Formula; Symmetry; Case; Method; Remark; Result
MoNiAg2Al6; No. 38; -; PET-MAD-S 1.6 (machine-learned potential); -; volume per atom 15.0 A^3/atom
Sn2Zr2O; No. 123; -; BEEF-vdW; doubtful: the cell is unstable against strain in DFT; "second-order elastic constant C11 115.5 GPa; second-order elastic constant C12 161.6 GPa; second-order elastic constant C13 51.53 GPa; second-order elastic constant C33 105.0 GPa; second-order elastic constant C44 -19.44 GPa"
PdNi5; C2/m; spins alternating (010) planes; GGA-PBEsol; -; volume per atom 11.1 A^3/atom
HfVSnS6; No. 156; spins antiparallel between neighbouring (10-10) planes; DFT-LDA; -; "electronic DOS in a window of about ±0.4 eV centered on the Fermi energy 0.397 states/eV per atom; max. atomic spin moment ms 0.874 μB"